1. gallium arsenide (F-43m), Y_Ga at the (111) CTB, a rotation twin, charge 0, relative to its site in the bulk: PBEsol on rescaled r2SCAN geometries (VASP) (remark: not checked against measurements) site energy at 1.2 Å from the fault center toward the anion face (hexagonal stacking) -0.080 eV, segregation energy in a cubic-stacked layer 2.0 Å from the fault centre towards the cation face -0.112 eV
2. SiC (P63mc), As on C's site at the stacking fault (4,1) on (0001), 4H polytype, Zhdanov numbers counted towards the Si face, charge +1, relative to its hexagonal site in the bulk on the polar fault's lower-energy side: PBEsol on rescaled r2SCAN geometries (VASP) (remark: not checked against measurements; uncertain by about 0.005 eV from the potential step across the fault) segregation energy E_seg (negative if favorable) in locally cubic stacking, 0.3 Å from the fault center on the anion-face side 0.108 eV, segregation energy in a cubic-stacked layer 2.2 Å from the fault centre towards the cation face 0.163 eV, segregation energy E_seg (negative if favorable) in locally cubic stacking, 2.8 Å from the fault center on the anion-face side 0.003 eV
3. germanium (Fd-3m), interstitial copper at a coherent (111) twin boundary, charge +1, relative to its lowest site in the bulk: r2SCAN (VASP) (remark: not checked against measurements) site energy at 4.9 Å from the fault center with 6 Ge neighbors 0.002 eV, site energy at 7.0 Å from the fault center with 4 Ge neighbors 0.067 eV, site energy at 8.2 Å from the fault center with 6 Ge neighbors 0.009 eV